DFT results

TaNbCN in P3m1, neutral V<sub>N</sub> defect, 36-atom cell, from the pure elements by r2SCAN (remark: doubtful: it includes the strain energy of another functional's geometry) => formation energy 3.63 eV
Al<sub>4</sub>N<sub>2</sub>SbP in Pm, neutral V<sub>Al</sub> defect (site 1 of 4), 32-atom cell, from the pure elements by PBE => formation energy 0.71 eV
CdTe, neutral Te<sub>Cd</sub> defect, 32-atom cell, Cd-rich by PBEsol => formation energy 2.94 eV
Ga<sub>2</sub>AlN<sub>2</sub>As in P3m1, neutral Al<sub>Ga</sub> defect (4-fold site), 24-atom cell, from the pure elements by r2SCAN (remark: doubtful: it includes the strain energy of another functional's geometry) => formation energy -0.88 eV
GaP in I-4m2, neutral P<sub>i</sub> defect, under +1.2% of biaxial strain in the (001) plane, 32-atom cell, P-rich by rSCAN (remark: doubtful: it includes the strain energy of another functional's geometry) => formation energy 3.96 eV
Ge<sub>2</sub>Si<sub>5</sub>C in Pm, neutral V<sub>C</sub> defect, 32-atom cell, from the pure elements by PET-MAD-S 1.6 (machine-learned potential) => formation energy -0.58 eV
Bi3SbTe6, neutral Te vacancy (site 1 of 6) in a sheet, 20-atom cell, from the pure elements by PBE => formation energy 1.32 eV
Co<sub>3</sub>NiSi<sub>8</sub> in I4/mmm, neutral O<sub>i</sub> defect, 24-atom cell, from the pure elements by PBE (remark: doubtful: it includes the strain energy of another functional's geometry) => formation energy -0.09 eV
MgZnO2 in P3m1, neutral O vacancy (site 2 of 6), 36-atom cell, from the pure elements by BLYP (remark: doubtful: it includes the strain energy of another functional's geometry) => formation energy 6.56 eV
Ge4N4OS in Cm, neutral Ge interstitial, 30-atom cell, from the pure elements by PBE+D3(BJ) (remark: doubtful: it includes the strain energy of another functional's geometry) => formation energy 2.80 eV
defect chalcopyrite CdGa<sub>2</sub>S<sub>4</sub> in I-4, neutral V<sub>Cd</sub> defect, 35-atom cell, from the pure elements by PET-OMat-S (machine-learned potential) => formation energy 3.72 eV
YScIn<sub>2</sub>N<sub>4</sub> in R-3m, neutral Sc<sub>Y</sub> defect, 32-atom cell, from the pure elements by PET-OMAD-S (machine-learned potential) => formation energy -0.25 eV